{"formula": "neptunium triiodide (NpI3)", "sg": "P63/m", "xc": "LDA", "remark": "not the ground state", "maximum local spin moment [μB]": 3.850}